β-ZrF4(-111), reaction Zr* + 4 F* + 2 SiCl4(g) → Zr vacancy + ZrF2Cl2(g) + 2 SiFCl3(g) at a top Zr atom (originally bonded to 6 F), 1.80 nm² cell by HSE06-D3(BJ)//r2SCAN+rVV10 (remark: r2SCAN+rVV10 missed its lab check on which materials etch) -> overall reaction energy per removed atom 1.84 eV
α-AlF3(01-12) at its fivefold site, reaction Al* + 3 F* + 2 CH3SH(g) → Al vacancy + AlF(SCH3)2(g) + 2 HF(g) at a top Al atom (originally bonded to 5 F), 1.92 nm² cell by HSE06-D3(BJ)//r2SCAN+rVV10 (remark: r2SCAN+rVV10 missed its lab check on which materials etch) -> overall reaction energy per removed atom 6.53 eV
(0001)-oriented LaF<sub>3</sub> surface, reaction La* + 3 F* + 2 Hhfac(g) → La vacancy + LaF(hfac)2(g) + 2 HF(g) at a top La atom (originally bonded to 9 F), 1.33 nm^2 surface supercell by r2SCAN+rVV10 (remark: this method missed its lab check on which materials etch) -> overall reaction energy per removed atom 5.39 eV
amorphous Al<sub>2</sub>O<sub>3</sub> with 7.2 F/nm², reaction Al* + 3 F* + 2 Sn(acac)2(g) → Al vacancy + AlF(acac)2(g) + 2 SnF(acac)(g) at a top Al atom (originally bonded to 2 O and 2 F), 1.11 nm^2 surface supercell by HSE06-D3(BJ)//r2SCAN+rVV10 (remark: r2SCAN+rVV10 missed its lab check on which materials etch; one patch of a glass that a learned potential made; the surface is metastable, as it has a lower form) -> overall reaction energy per removed atom 1.66 eV
(100)-oriented HfF<sub>4</sub> surface, reaction Hf* + 4 F* + 4 C2H6(g) → Hf vacancy + Hf(C2H5)4(g) + 4 HF(g) at a top Hf atom (originally bonded to 6 F), 1.52 nm^2 surface supercell by rev-vdW-DF2//r2SCAN+rVV10 (remark: r2SCAN+rVV10 missed its lab check on which materials etch) -> overall reaction energy per removed atom 12.58 eV
amorphous HfF4, reaction Hf* + 4 F* + SiCl4(g) → Hf vacancy + HfF3Cl(g) + SiFCl3(g) at a top Hf atom (originally bonded to 6 F), 1.39 nm² cell by rev-vdW-DF2//r2SCAN+rVV10 (remark: r2SCAN+rVV10 missed its lab check on which materials etch; one site of one small amorphous model) -> overall reaction energy per removed atom 1.95 eV
GaF3(01-12) at its fivefold site, reaction Ga* + 3 F* + HCl(g) → Ga vacancy + GaF2Cl(g) + HF(g) at a top Ga atom (originally bonded to 5 F), 2.01 nm² cell by HSE06-D3(BJ)//r2SCAN+rVV10 (remark: r2SCAN+rVV10 missed its lab check on which materials etch) -> overall reaction energy per removed atom 3.76 eV
amorphous HfO<sub>2</sub> with 6.7 F/nm², reaction Hf* + 4 F* + 2 HCOOH(g) → Hf vacancy + HfF2(HCOO)2(g) + 2 HF(g) at a top Hf atom (originally bonded to 5 F and 1 O), 1.19 nm^2 surface supercell by r2SCAN+rVV10 (remark: this method missed its lab check on which materials etch; one patch of a glass that a learned potential made; the surface is metastable, as it has a lower form) -> overall reaction energy per removed atom 4.60 eV
fluorinated wurtzite ZnO(10-10), with 11.9 F per nm², reaction Zn* + 2 F* + 2 Sn(acac)2(g) → Zn vacancy + Zn(acac)2(g) + 2 SnF(acac)(g) at a top Zn atom (originally bonded to 4 F and 1 O), 1.34 nm² cell by r2SCAN+rVV10 (remark: this method missed its lab check on which materials etch; the surface is metastable, as it has a lower form) -> overall reaction energy per removed atom 1.20 eV